DFT results

Within r²SCAN, YbPdSb (space group F-43m) is found to have a real dielectric function ε1(633 nm) of 9.2 and an optical dielectric constant (imaginary part, 633 nm) of 4.1.
Within r²SCAN, WRh4Pt4 (space group I4/mmm, #139) is found to have a real dielectric function ε1(633 nm) of -16 and an optical dielectric constant (imaginary part, 633 nm) of 46.
Within r²SCAN, Sr4MgNb3O12 (space group Im-3m, #229) is found to have a real dielectric function ε1(633 nm) of 3.3 and an optical dielectric constant (imaginary part, 633 nm) of 0.24.
La6PSe3S2 (space group C2/m, #12) was studied in r²SCAN+rVV10, where its real dielectric function ε1(633 nm) equals -0.34 and its optical dielectric constant (imaginary part, 633 nm) equals 1.8.
Within r²SCAN, HoCr2Si2 (space group I4/mmm, #139) is found to have a real dielectric function ε1(633 nm) of 12 and an optical dielectric constant (imaginary part, 633 nm) of 28.
Within r²SCAN+rVV10, Ba4SnTeI2 (space group P2/m) is found to have a real dielectric function ε1(633 nm) of 6.1 and an optical dielectric constant (imaginary part, 633 nm) of 4.1.
Cu5Si (space group Cm) was studied in r²SCAN, where its real dielectric function ε1(633 nm) equals -15 and its optical dielectric constant (imaginary part, 633 nm) equals 17.
Within r²SCAN, ZrTaAl2 (space group Pnma, #62) is found to have a real dielectric function ε1(633 nm) of 3.7 and an optical dielectric constant (imaginary part, 633 nm) of 20.
Co3Ga2Ge (space group Cmmm) was studied in r²SCAN, where its real dielectric function ε1(633 nm) equals 5.3 and its optical dielectric constant (imaginary part, 633 nm) equals 15.
Within r²SCAN, Y4Ru2In5 (space group P2/m, #10) is found to have a real dielectric function ε1(633 nm) of -7.2 and an optical dielectric constant (imaginary part, 633 nm) of 15.
Within r²SCAN, AgAu4In (space group Cmmm, #65) is found to have a real dielectric function ε1(633 nm) of -17 and an optical dielectric constant (imaginary part, 633 nm) of 8.2.
Within r²SCAN+rVV10, BiIn4SnS8 (space group R3m, #160) is found to have a real dielectric function ε1(633 nm) of 9.8 and an optical dielectric constant (imaginary part, 633 nm) of 3.8.
CaPdPtGa2 (space group P4/nmm, #129) was studied in r²SCAN, where its real dielectric function ε1(633 nm) equals -12 and its optical dielectric constant (imaginary part, 633 nm) equals 13.
Within r²SCAN, Mg5PtAu4 (space group P4/mmm, #123) is found to have a real dielectric function ε1(633 nm) of -26 and an optical dielectric constant (imaginary part, 633 nm) of 13.
Within r²SCAN, TaCoRh2 (space group P4/mmm, #123) is found to have a real dielectric function ε1(633 nm) of 19 and an optical dielectric constant (imaginary part, 633 nm) of 40.
NbFe2Ru (space group F-43m, #216) was studied in r²SCAN, where its real dielectric function ε1(633 nm) equals 3.1 and its optical dielectric constant (imaginary part, 633 nm) equals 26.